Calculated properties

crystal  space group  system  method  remark  result  expt.
HfZrCN  P3m1  neutral Hf-on-Zr antisite, 36-atom cell  PBEsol  -  average outward movement of the atoms coordinating the defect site -0.018 angstrom; largest host-atom relaxation distance 0.024 angstrom  -
ordered Si₀.₅Ge₀.₅  P3m1  neutral Si monovacancy (V_Si), 36-atom cell  HSE06  doubtful: the step to a band edge, which was taken from another method's bands, may not hold here  calculated width of the largest electronic gap close to E_F 0.264 eV; calculated HOMO-LUMO gap 0.000 eV  Si0.5Ge0.5 (alloy, amorphous): optical gap 1.43 eV (film, hydrogenated a-Si,Ge:H, about 50 at.% Ge, magnetron sputtered, Tauc plot)
AlGa₂B₃N₆ (010)  Cm  8.6 Å film  LDA  doubtful: the cells may differ in a second way, such as a distortion that only some of them made, so their differences needn't come from the stated change  electron affinity 3.45 eV  -
ordered AlP₀.₅As₀.₅ (110)  Pmn2₁  13.6 Å film  r2SCAN  -  E_surf 0.83 J/m2  -
ordered Sc₀.₅In₀.₅N  R3̄m  Pb dopant on an In site (Pb_In), under -2% of biaxial strain in the (0001) plane ({111} on the underlying cubic axes), 1 in 7  WC  doubtful  M_tot per cell 0.000 μ_B; largest local spin magnetic moment μ_spin 0.000 μ_B  -
beta-Sn (100)  -  11.9 Å film  revPBE  -  work function 3.92 eV  work function 4.4 eV ((100) face)
SiO₂ (110)  I4̄  18.8 Å film  PBE  -  ionization potential 8.08 eV  SiO2 (amorphous): ionisation energy 9.4 eV
Hf₅MnAs₄  C2/m  -  PBEsol  -  mean interatomic distance between manganese and its 8 nearest neighbouring atoms 2.715 angstrom; mean interatomic distance between hafnium and its 8 nearest neighbouring atoms 2.824 angstrom  -
ordered W₀.₅Mo₀.₅S₂  R3m  Sb dopant on a S site (Sb_S) (site 4 of 4), 1 in 16  r2SCAN+D3(BJ)  -  unit cell dimension a 3.183 angstrom; c 37.71 angstrom; mean distance between the dopant and its 3 nearest neighbours 2.761 angstrom; relative change in mean atomic volume 2.822 %  -
YAlN₂  R3̄m  Hg dopant on an Y site (Hg_Y), 1 in 7  SCAN  -  M_tot per cell 1 μ_B; largest local spin magnetic moment μ_spin 0.111 μ_B  -
Re2SiGe  P21  (100) surface, 9.7 Å film  PBEsol  -  average DOS within approximately ±0.2 eV of the Fermi level 0.707 states/eV per atom  -
SnSb₂Te₄  R3̄m  -  rev-vdW-DF2  -  unit cell dimension a 4.367 angstrom; c 41.51 angstrom; mass density 6.343 g/cm³; average distance from each atom to its closest neighbor 3.084 angstrom; mean layer spacing 13.84 angstrom  a = 4.31, c = 41.7 Å (hR7, electron diffraction), density 6.493 g/cm³ (trigonal, calculated from lattice parameters)
ordered Sc₀.₅Al₀.₅N  P4/mmm  -  RPBE  -  calculated energy band gap 0.81 eV  -
ZrRuO4  Cmmm  neutral Ru vacancy, 24-atom cell, from the pure elements  r2SCAN  doubtful: it includes the strain energy of another functional's geometry  defect formation energy 5.51 eV  -
MoO₃-II  -  atomically thin sheet, 1 layer  HSE06@PBE  -  ionization potential 9.58 eV  MoO3 (Pnma): ionisation energy 9.5 eV
zinc-blende BAs (110)  -  10.2 Å film  PBE  -  average distance from each atom to its closest neighbor 2.049 angstrom; slab thickness d between the centres of the outermost atoms 8.840 angstrom; smallest interatomic separation 2.008 angstrom  -